DFT (r2SCAN) run on SrO3 (Aea2) finished: lattice constant a = 5.868 Å, lattice constant b = 6.529 Å, lattice constant c = 5.952 Å, density = 3.951 g/cm³, mean distance to the nearest neighbour = 1.716 Å, shortest distance from O to its first shell of neighbours = 1.450 Å
SevenNet-l3i5 (machine-learned potential) run on MgLaZn2Ge2 (P-3m1) finished: lowest optical phonon at the zone centre (negative if imaginary) = -75.41 cm⁻¹
SevenNet-0 (machine-learned potential) run on ScLuS₂O₆ClF (#6) finished: volume = 15.9 Å³/atom
DFT (LDA) run on RuPtW (#129) finished: density of states within about 0.2 eV of the Fermi level = 0.588 states/eV per atom
DFT (PBEsol) run on Sn₂AlYMg (#156) finished: density of states within about 0.2 eV of the Fermi level = 0.203 states/eV per atom, shear modulus (Hill average) = 28.96 GPa, Young's modulus (Hill average) = 74.34 GPa, elastic constant C11 = 98.92 GPa, elastic constant C12 = 40.93 GPa, elastic constant C13 = 36.70 GPa
hybrid DFT (HSE06) run on niobium(II) oxide (NbO) (#221), -0.5% [111] uniaxial strain finished: density of states within about 0.2 eV of the Fermi level = 0.233 states/eV per atom, energy relative to the unstrained cell = 0.357 meV/atom, uniaxial stress, positive in tension = -1.803 GPa
DFT (PBEsol) run on tilasite (MgCaAsO₄F), at a pressure of 4 GPa (remark: without LO-TO splitting) finished: highest zone-center phonon = 856 cm-1
DFT (PBEsol) run on HfSSe (#62) (remark: without LO-TO splitting) finished: highest zone-center phonon = 307 cm-1
DFT (LDA) run on Al₂CuAsSe₂ (#119) finished: hole mass (harmonic mean over directions) = 0.335 m_e, shear modulus (Hill average) = 31.60 GPa, Young's modulus (Hill average) = 83.55 GPa, elastic constant C11 = 132.3 GPa, elastic constant C12 = 40.40 GPa
MACE-MPA-0 (machine-learned potential) run on TaNiSi (F-43m) finished: bulk modulus = 233 GPa
DFT (PBEsol) run on CdBaOSe (#186), under biaxial strain of +1.5% in the (0001) plane finished: volume = 25.0 Å³/atom
HSE12s run on IrSrGe₂ (#166) (remark: without LO-TO splitting) finished: highest zone-center phonon = 203 cm-1
SCAN+rVV10 run on argentic oxide (AgO) (#131) finished: density of states within about 0.2 eV of the Fermi level = 0.435 states/eV per atom, mean Fermi velocity = 3.595 10⁵ m/s
WC run on GePb₃ (#122) (remark: doubtful: it includes the strain energy of another functional's geometry) finished: formation energy = 0.30 eV/atom
DFT (r2SCAN) run on LaPt4Ag (F-43m) finished: electron-phonon coupling constant λ = 0.810, electrons' mean free path at 300 K = 3.712 nm
r2SCAN+SOC run on MoNi2Al (P4/mmm) (remark: doubtful) finished: mean Fermi velocity = 3.464 10⁵ m/s
DFT (LDA) run on AlBN₂ (#26), at a pressure of 6 GPa finished: computed smallest direct gap = 4.997 eV
SevenNet-0 (machine-learned potential) run on NaRhF6 (R-3) (remark: doubtful: it relaxed to a cell whose proportions differ from the given one's by over 8%; without LO-TO splitting) finished: highest zone-center phonon = 598 cm-1
DFT (PBEsol) run on CuAuK₂Se₂ (#12) finished: formation energy = -0.66 eV/atom
DD-PBE0 run on VNbMgO₂F₈ (#8), +3.6% [100] uniaxial strain finished: computed smallest direct gap = 7.665 eV
r2SCAN+D3(BJ) run on MgThI2Br4 (C2/m) finished: computed band gap = 3.53 eV
hybrid DFT (HSE06) run on Ti₂W₅Ta (#139) finished: computed band gap = 0.00 eV
PET-OMat-S (machine-learned potential) run on VHf₂N₃ (#71) finished: volume = 10.9 Å³/atom
MACE-MPA-0 (machine-learned potential) run on La3Y3Zn3AlGa2 (Imm2) finished: bulk modulus = 54 GPa